First-principles data

With DFT-r2SCAN, we obtain for Ca4PdO6 (R-3c, #167) a mean atoms-in-molecules (AIM) basin volume for Ca of 11.6 Å3, a mean atoms-in-molecules (AIM) basin volume for Pd of 10.4 Å3 and a mean atoms-in-molecules (AIM) basin volume for O of 13.7 Å3.

Calculations on BaZnBiF (P4/nmm, #129) with r²SCAN+rVV10 yield a mean atoms-in-molecules (AIM) basin volume for Ba of 25.6 Å3, a mean atoms-in-molecules (AIM) basin volume for Zn of 18.1 Å3, a mean atoms-in-molecules (AIM) basin volume for Bi of 39.5 Å3 and a mean atoms-in-molecules (AIM) basin volume for F of 15.0 Å3.

With r²SCAN+rVV10, we obtain for Y7NBr12 (R-3) a mean atoms-in-molecules (AIM) basin volume for Y of 16.2 Å3, a mean atoms-in-molecules (AIM) basin volume for N of 18.7 Å3 and a mean atoms-in-molecules (AIM) basin volume for Br of 34.7 Å3.

With r²SCAN+rVV10, we obtain for C10H14Cu2I2N4Se2 (P21/c, #14) a mean atoms-in-molecules (AIM) basin volume for Cu of 14.9 Å3, a mean atoms-in-molecules (AIM) basin volume for C of 9.1 Å3, a mean atoms-in-molecules (AIM) basin volume for N of 10.7 Å3, a mean atoms-in-molecules (AIM) basin volume for H of 6.0 Å3, a mean atoms-in-molecules (AIM) basin volume for Se of 27.8 Å3 and a mean atoms-in-molecules (AIM) basin volume for I of 46.8 Å3.

With DFT-r2SCAN, we obtain for VFe2Ni (R-3m, #166) a mean atoms-in-molecules (AIM) basin volume for V of 9.9 Å3, a mean atoms-in-molecules (AIM) basin volume for Fe of 12.3 Å3 and a mean atoms-in-molecules (AIM) basin volume for Ni of 12.3 Å3.

Calculations on MnPt6Sb (P4/mmm) with DFT-r2SCAN yield a mean atoms-in-molecules (AIM) basin volume for Mn of 9.7 Å3, a mean atoms-in-molecules (AIM) basin volume for Pt of 17.0 Å3 and a mean atoms-in-molecules (AIM) basin volume for Sb of 14.9 Å3.

With DFT-r2SCAN, we obtain for Ba3Pd (Pnma, #62) a mean atoms-in-molecules (AIM) basin volume for Ba of 46.0 Å3 and a mean atoms-in-molecules (AIM) basin volume for Pd of 47.3 Å3.

Calculations on C16H16O2 (P21/c, #14) with r²SCAN+rVV10 yield a mean atoms-in-molecules (AIM) basin volume for C of 9.8 Å3, a mean atoms-in-molecules (AIM) basin volume for H of 6.3 Å3 and a mean atoms-in-molecules (AIM) basin volume for O of 17.7 Å3.

Calculations on Mg3ZrPd12 (P4/mmm, #123) with DFT-r2SCAN yield a mean atoms-in-molecules (AIM) basin volume for Mg of 5.4 Å3, a mean atoms-in-molecules (AIM) basin volume for Zr of 12.2 Å3 and a mean atoms-in-molecules (AIM) basin volume for Pd of 18.2 Å3.

With r²SCAN+U, we obtain for MgAm2VO6 (C2/m, #12) a mean atoms-in-molecules (AIM) basin volume for Mg of 4.3 Å3, a mean atoms-in-molecules (AIM) basin volume for Am of 17.0 Å3, a mean atoms-in-molecules (AIM) basin volume for V of 6.6 Å3 and a mean atoms-in-molecules (AIM) basin volume for O of 11.8 Å3.

Calculations on SrRuPdGe2 (I-4m2, #119) with DFT-r2SCAN yield a mean atoms-in-molecules (AIM) basin volume for Sr of 18.1 Å3, a mean atoms-in-molecules (AIM) basin volume for Ru of 20.1 Å3, a mean atoms-in-molecules (AIM) basin volume for Pd of 19.6 Å3 and a mean atoms-in-molecules (AIM) basin volume for Ge of 19.6 Å3.

Calculations on Y6Cu8P8O3 (C222, #21) with DFT-r2SCAN yield a mean atoms-in-molecules (AIM) basin volume for Y of 14.5 Å3, a mean atoms-in-molecules (AIM) basin volume for Cu of 12.2 Å3, a mean atoms-in-molecules (AIM) basin volume for P of 20.3 Å3 and a mean atoms-in-molecules (AIM) basin volume for O of 13.1 Å3.

Calculations on Na2Sn5Br12 (C2/m, #12) with r²SCAN+rVV10 yield a mean atoms-in-molecules (AIM) basin volume for Na of 9.9 Å3, a mean atoms-in-molecules (AIM) basin volume for Sn of 25.2 Å3 and a mean atoms-in-molecules (AIM) basin volume for Br of 40.2 Å3.

With DFT-r2SCAN, we obtain for BaMgZn (C2/m, #12) a mean atoms-in-molecules (AIM) basin volume for Ba of 34.6 Å3, a mean atoms-in-molecules (AIM) basin volume for Mg of 26.4 Å3 and a mean atoms-in-molecules (AIM) basin volume for Zn of 35.3 Å3.

Calculations on SnVF4 (C2/c, #15) with r²SCAN+U yield a mean atoms-in-molecules (AIM) basin volume for Sn of 20.8 Å3, a mean atoms-in-molecules (AIM) basin volume for V of 10.8 Å3 and a mean atoms-in-molecules (AIM) basin volume for F of 14.0 Å3.

With DFT-r2SCAN, we obtain for Mg6In2Sn (P42/mnm, #136) a mean atoms-in-molecules (AIM) basin volume for Mg of 11.9 Å3, a mean atoms-in-molecules (AIM) basin volume for In of 46.2 Å3 and a mean atoms-in-molecules (AIM) basin volume for Sn of 41.3 Å3.

Calculations on Na3InCl6 (P-31c, #163) with r²SCAN+rVV10 yield a mean atoms-in-molecules (AIM) basin volume for Na of 9.3 Å3, a mean atoms-in-molecules (AIM) basin volume for In of 13.5 Å3 and a mean atoms-in-molecules (AIM) basin volume for Cl of 34.0 Å3.

With DFT-r2SCAN, we obtain for RbBa2(N3)5 (P2/c) a mean atoms-in-molecules (AIM) basin volume for Rb of 26.0 Å3, a mean atoms-in-molecules (AIM) basin volume for Ba of 24.6 Å3 and a mean atoms-in-molecules (AIM) basin volume for N of 14.1 Å3.

With r²SCAN+rVV10, we obtain for K3InSe3 (C2/m, #12) a mean atoms-in-molecules (AIM) basin volume for K of 23.1 Å3, a mean atoms-in-molecules (AIM) basin volume for In of 21.0 Å3 and a mean atoms-in-molecules (AIM) basin volume for Se of 46.6 Å3.

With r²SCAN+rVV10, we obtain for C14H14I2N2O2Pt (P21/c, #14) a mean atoms-in-molecules (AIM) basin volume for N of 11.7 Å3, a mean atoms-in-molecules (AIM) basin volume for H of 6.2 Å3, a mean atoms-in-molecules (AIM) basin volume for Pt of 22.7 Å3, a mean atoms-in-molecules (AIM) basin volume for C of 9.8 Å3, a mean atoms-in-molecules (AIM) basin volume for O of 18.5 Å3 and a mean atoms-in-molecules (AIM) basin volume for I of 46.6 Å3.

With DFT-r2SCAN, we obtain for Mg2ZrTa3N6 (C2/m, #12) a mean atoms-in-molecules (AIM) basin volume for Mg of 4.5 Å3, a mean atoms-in-molecules (AIM) basin volume for Zr of 10.8 Å3, a mean atoms-in-molecules (AIM) basin volume for Ta of 10.9 Å3 and a mean atoms-in-molecules (AIM) basin volume for N of 12.5 Å3.

With r²SCAN+rVV10, we obtain for TlIn2SnBr5 (Cmc21) a mean atoms-in-molecules (AIM) basin volume for Tl of 34.6 Å3, a mean atoms-in-molecules (AIM) basin volume for In of 32.6 Å3, a mean atoms-in-molecules (AIM) basin volume for Sn of 23.6 Å3 and a mean atoms-in-molecules (AIM) basin volume for Br of 38.8 Å3.

Calculations on Suzuki-type Na6MnCl8 with r²SCAN+U yield a mean atoms-in-molecules (AIM) basin volume for Na of 9.2 Å3, a mean atoms-in-molecules (AIM) basin volume for Mn of 11.4 Å3 and a mean atoms-in-molecules (AIM) basin volume for Cl of 34.4 Å3.

With DFT-r2SCAN, we obtain for MgAgGa4 (F-43m) a mean atoms-in-molecules (AIM) basin volume for Mg of 7.5 Å3, a mean atoms-in-molecules (AIM) basin volume for Ag of 22.1 Å3 and a mean atoms-in-molecules (AIM) basin volume for Ga of 20.2 Å3.

Calculations on Ca2Pd4Ga3Al (P-4m2, #115) with DFT-r2SCAN yield a mean atoms-in-molecules (AIM) basin volume for Ca of 13.9 Å3, a mean atoms-in-molecules (AIM) basin volume for Pd of 24.3 Å3, a mean atoms-in-molecules (AIM) basin volume for Ga of 17.1 Å3 and a mean atoms-in-molecules (AIM) basin volume for Al of 9.8 Å3.

Calculations on Na3MnNp2N6 (C2/m, #12) with DFT-r2SCAN yield a mean atoms-in-molecules (AIM) basin volume for Na of 8.5 Å3, a mean atoms-in-molecules (AIM) basin volume for Mn of 9.9 Å3, a mean atoms-in-molecules (AIM) basin volume for Np of 15.2 Å3 and a mean atoms-in-molecules (AIM) basin volume for N of 15.7 Å3.

With r²SCAN+rVV10, we obtain for WMo2Te6 (P3m1) a mean atoms-in-molecules (AIM) basin volume for W of 16.8 Å3, a mean atoms-in-molecules (AIM) basin volume for Mo of 16.1 Å3 and a mean atoms-in-molecules (AIM) basin volume for Te of 31.7 Å3.

With DFT-r2SCAN, we obtain for Ti2FeNi (Fm-3m, #225) a mean atoms-in-molecules (AIM) basin volume for Ti of 10.0 Å3, a mean atoms-in-molecules (AIM) basin volume for Fe of 16.8 Å3 and a mean atoms-in-molecules (AIM) basin volume for Ni of 16.6 Å3.

With DFT-r2SCAN, we obtain for HfZr2Ir2PdAl3 (Amm2) a mean atoms-in-molecules (AIM) basin volume for Hf of 13.5 Å3, a mean atoms-in-molecules (AIM) basin volume for Zr of 13.6 Å3, a mean atoms-in-molecules (AIM) basin volume for Ir of 29.3 Å3, a mean atoms-in-molecules (AIM) basin volume for Pd of 28.7 Å3 and a mean atoms-in-molecules (AIM) basin volume for Al of 9.2 Å3.

With r²SCAN+rVV10, we obtain for C9H15NO (P21, #4) a mean atoms-in-molecules (AIM) basin volume for C of 7.7 Å3, a mean atoms-in-molecules (AIM) basin volume for H of 6.6 Å3, a mean atoms-in-molecules (AIM) basin volume for O of 18.9 Å3 and a mean atoms-in-molecules (AIM) basin volume for N of 13.4 Å3.

Calculations on BaSrAg (I4mm) with DFT-r2SCAN yield a mean atoms-in-molecules (AIM) basin volume for Ba of 39.6 Å3, a mean atoms-in-molecules (AIM) basin volume for Sr of 37.3 Å3 and a mean atoms-in-molecules (AIM) basin volume for Ag of 45.4 Å3.

With r²SCAN+rVV10, we obtain for PdGeS3 (Cmc21, #36) a mean atoms-in-molecules (AIM) basin volume for Pd of 17.4 Å3, a mean atoms-in-molecules (AIM) basin volume for Ge of 13.3 Å3 and a mean atoms-in-molecules (AIM) basin volume for S of 25.5 Å3.